Calculated properties

MgZn<sub>3</sub>Se<sub>3</sub>Te [No. 38] by HSE06 => calculated widest gap near the Fermi level 2.158 eV, calculated gap between filled and empty levels 2.158 eV
sinoite (disilicon dinitride oxide), point defect H<sub>O</sub>, 1 of 12 replaced by HSE12 => calculated widest gap near the Fermi level 3.471 eV, calculated gap between filled and empty levels 2.391 eV, net spin moment of the cell 1 μB, largest spin moment on one atom 0.203 μB
ordered Sn<sub>0.25</sub>Ge<sub>0.75</sub>Te [No. 160], neutral point defect Ge<sub>Sn</sub>, simulation box of 32 atoms by HSE06 => calculated widest gap near the Fermi level 0.517 eV, calculated gap between filled and empty levels 0.517 eV
ordered Mg<sub>0.75</sub>Hg<sub>0.25</sub>S [No. 31], point defect As<sub>S</sub> (site 1 of 3), 1 of 16 replaced by r2SCAN0 (remark: doubtful: the cell isn't fully relaxed) => calculated widest gap near the Fermi level 2.299 eV, calculated gap between filled and empty levels 2.299 eV, net spin moment of the cell 1 μB, largest spin moment on one atom 0.435 μB